First-principles data

Crystal & Space group & Functional & Remark & m$_e$* [m0] \\
\hline
Zn2CdHgS4 & P-42m & r2SCAN meta-GGA & - & 0.14 \\
Y2OS2 & Ibam & r2SCAN meta-GGA & - & 0.41 \\
orthorhombic ZrGeO$_4$ & Cmmm & DFT-LDA & - & 0.37 \\
NaScGeO4 & I-4 & r²SCAN+rVV10 & - & 0.56 \\
monoclinic calcium gallium oxide (CaGa$_2$O$_4$) & P2$_1$ & r2SCAN meta-GGA & - & 0.38 \\
rhombohedral SbInF$_6$ & R$\bar{3}$ & r2SCAN meta-GGA & doubtful & 0.62 \\
tetragonal cesium rubidium lithium sulfide (CsRbLi$_2$S$_2$) & P4mm & r²SCAN+D3(BJ)-ATM & doubtful & 0.67 \\
orthorhombic Zn$_3$STe$_2$ & Imm2 & BEEF-vdW & - & 0.10 \\
trigonal scandium indium aluminum nitride (Sc$_3$InAl$_2$N$_6$) & P$\bar{3}$m1 & DFT (PBEsol) & - & 0.46 \\
orthorhombic cesium niobium oxide (Cs$_3$NbO$_4$) & Imm2 & r2SCAN meta-GGA & - & 0.55 \\
YSc2InN4 & Pmm2 & r2SCAN meta-GGA & - & 0.31 \\
Sr3AsClBr2 & P4/mmm & r2SCAN meta-GGA & - & 0.41 \\